DFT results

1. methane in C2/c, monoclinic, at a pressure of 6 GPa: r2SCAN+D3(BJ) volume 5.9 Å³ per atom
2. TiRhPtAl in I-4m2, tetragonal: HSE volume 14.3 Å³ per atom
3. ScInN2 in R3m, rhombohedral, -0.5% (0001) biaxial strain: HSE theoretical band gap 2.24 eV
4. YMnRuP2 in I-4m2: r²SCAN density of states within about 0.4 eV of the Fermi level 0.553 states/eV per atom, highest zone-centre vibration of the computed cell 454.6 cm⁻¹
5. ZnAlAsSe in R3m, rhombohedral: r²SCAN theoretical smallest direct gap 2.001 eV
6. ZrVCr4 in F-43m, cubic: LDA volume 13.0 Å³ per atom
7. SrPbHf2O6 in Imm2, orthorhombic: SG4 hole mass (harmonic mean over directions) 1.767 m_e
8. Ba3SSe2 in Immm, orthorhombic, at the lattice parameters of Sr3SSe2: DSH theoretical band gap 2.82 eV
9. WPtCd in P4/nmm, tetragonal, -1.5% (001) biaxial strain: WC density of states within about 0.2 eV of the Fermi level 0.421 states/eV per atom
10. VNi in P21/m, +0.8% uniaxial strain along [010]: GGA-PBEsol density of states within about 0.2 eV of the Fermi level 1.225 states/eV per atom, mean Fermi velocity 2.488 10⁵ m/s, energy relative to the unstrained cell 0.764 meV/atom, uniaxial stress, positive in tension 2.516 GPa
11. IrSbTe in Pca21, orthorhombic: BEEF-vdW volume 23.1 Å³ per atom
12. VPd2Pt in P4/mmm, -0.8% biaxial strain in the (100) plane: r2SCAN+SOC magnetic moment 0.34 μB per atom
13. CdZn4STe4 in I-4, tetragonal: HISS theoretical smallest direct gap 2.477 eV
14. Cd3Ir2Ag in P4/mmm, tetragonal: HSE volume 17.2 Å³ per atom
15. YZnIn5 in P4/mmm, tetragonal: GGA-PBEsol density of states within about 0.2 eV of the Fermi level 0.404 states/eV per atom
16. RhAg in Pm-3m: r²SCAN (remark: without LO-TO splitting) highest zone-center phonon 200 cm⁻¹
17. cobalt phosphosulfide in Pmn21, orthorhombic: r²SCAN hole mass (harmonic mean over directions) 0.379 m_e
18. Sr2ZnO3 in Pnma, orthorhombic, -1% (100) biaxial strain: MACE-MPA-0 (machine-learned potential) volume 15.0 Å³ per atom
19. Mg5S3Te2 in Imm2, orthorhombic: GGA-PBEsol mean electronic relative permittivity 4.964, long-wavelength refractive index (mean over directions) 2.228
20. Ta4NbW in C2/m, monoclinic, -0.8% (010) biaxial strain: r²SCAN (remark: without LO-TO splitting) highest zone-center phonon 213 cm⁻¹
21. Cd3HgS2Te2 in P3m1, trigonal, +2% strain along the [0001] axis, no transverse cell relaxation: MACE-MPA-0 (machine-learned potential) (remark: without LO-TO splitting) highest zone-center phonon 238 cm⁻¹
22. CuYTe2 in R3m: r2SCAN+D3(BJ) (remark: doubtful) electron effective mass 1.11 electron masses
23. MnP-type nickel monosilicide: GGA-PBEsol phonon-limited resistivity at 300 K 8.8 μΩ cm; vs experimental value: resistivity = 14 μΩ cm
24. ScCuOTe in P4/nmm, tetragonal: LAK (remark: doubtful: it includes the strain energy of another functional's geometry) formation energy -1.80 eV per atom